First-principles data

1. amorphous SiO_x (x = 1.75) in a supercell of composition Si40O70, one Ar atom, at the minimum-energy site of one simulation cell, centre 3.38 Å from the closest atom of the guest-free glass, closest contact Ar···O = 3.41 Å: r2SCAN on r2SCAN+rVV10 geometries (remark: not checked against measurements; the glass is a bond-switching model) solution energy (from the free gas, negative if bound) -0.09 eV